{"compound": "hydroxylated α-cristobalite SiO₂(101) (single silanols, 4.9 OH/nm²)", "system": "C atom (in C2H6O2Si; bonded to 3 H and O; one of 2 alike) of the adsorbed product of the step O-Si(nPr)(OMe)2* + H → O-Si(OMe)2* + C3H8 (earlier: Si(nPr)(OMe)3 binds at O-H and loses OMe as MeOH), coverage 0.61 per nm²", "method": "HSE06 ΔSCF on r2SCAN+rVV10 geometries", "remark": "not checked against measurements; the product may have lower forms", "core-level C 1s binding-energy shift (relative to C bonded to 3 H and O in gaseous Si(nPr)(OMe)3, a mean over 3 such atoms) [eV]": 0.25}
{"compound": "(-111)-oriented monoclinic HfO₂ with a hydroxylated surface holding 2.3 terminal OH, 2.3 bridged OH and 2.3 H₂O per square nanometre", "system": "surface O atom (bonded to 2 H and Hf; donating an H bond to F; 0.2 Å below the adsorbate-free surface's top heavy atom) beside reacted hexafluorobutadiene (split into F (on Hf) and C4F5 (on O)), coverage 0.76 per nm²", "method": "r2SCAN on r2SCAN+rVV10 geometries", "remark": "other products may be lower", "Bader charge of O (ground state) [e]": -1.35, "Bader charge of O (with the core hole, counting its charge) [e]": -1.02}